Calculated properties

diamond cubic elemental silicon (space group No. 227), Ge_Si–Cu_i center, charge 0, spin 1/2, about C2v symmetry, nucleus: Si with 3 Si at 2.35 to 2.38 Å, 1 Ge at 2.44 Å and 1 Cu at 2.45 Å, 2.45 Å from the atom with the most spin, mean of 2 alike | DD-PBE0 on HSE06 geometries (remark: probably depends on the cell's size; the isotropic part lacks core polarization) | isotropic ²⁹Si hyperfine coupling a -25.5 MHz | axial ²⁹Si hyperfine coupling b (A∥ = a + 2b) 0.23 MHz
4H-SiC (space group P63mc), Mg on Si's site next to N on C's site, 4H polytype, charge +1, spin 1, on the hexagonal site of C and the quasi-cubic site of Si, about Cs symmetry, nucleus: Si with 4 C at 1.85 to 1.88 Å, 1.85 Å from the atom with the most spin, mean of 2 alike, the higher in isotropic coupling's size of 2 such | HSE06 hybrid DFT (remark: the isotropic part lacks core polarization) | isotropic ²⁹Si hyperfine coupling a 13.6 MHz | axial ²⁹Si hyperfine coupling b (A∥ = a + 2b) 0.22 MHz
alpha-quartz SiO2 (space group P3221), Ge on Si's site next to interstitial Li, charge 0, spin 1/2, about C1 symmetry, nucleus: Si with 4 O at 1.61 to 1.63 Å, 3.3 Å from the atom with the most spin | DD-PBE0 on HSE06 geometries (remark: this charge is never the stable one; the isotropic part lacks core polarization) | isotropic ²⁹Si hyperfine coupling a -8.72 MHz | axial ²⁹Si hyperfine coupling b (A∥ = a + 2b) -0.59 MHz